DFT results

compound; space group; case; method; remark; result
(11-20) Lu₂O₂Se surface; P-3m1, No. 164; d_slab = 5.6 Å; TM; doubtful: it includes the strain energy of another functional's geometry; surface energy σ 1.37 J/m^2
FeAsSe; P21/c; (001) surface, 10.8 Å film; hybrid DFT (HSE06); -; valence band maximum below the vacuum level 5.63 eV
NbGa; I41/amd; (001) surface, 14.8 Å film; r²SCAN+SOC; doubtful: it includes the strain energy of another functional's geometry; surface energy σ 2.31 J/m^2
Fe-Pd-Ni compound FePd₃Ni₄; I4/mmm, No. 139; -; DFT (r2SCAN); -; "electronic DOS in a window of about ±0.4 eV centered on the Fermi energy 0.780 states/eV per atom; spin polarization around the Fermi energy -62.49 %; maximum local spin moment 3.327 Bohr magnetons"